zinc-blende ZnS [F-43m], Hf-on-Zn substitution (HfZn) by r2SCAN → Bader charge on Hf for defect charge state q = +2 2.20 e, Bader charge on Hf for defect charge state q = +1 1.89 e, Bader charge on Hf for defect charge state q = 0 1.57 e
clean (0001) surface of ruthenium, band of the twist of CH2 bonded to C and three Ru (one mode per cell) at the reacting site after the step ZnEt2 → ZnEt* + Et*, A_cell = 1.0 nm² by r2SCAN+rVV10 (remark: the product may have lower forms) → assigned motion's contribution to the vibrational band 76 %